Simulation summary

PBEsol predicts that Pb2AlTaO6 in P4/mmm has a volume of 12 Å³ per atom.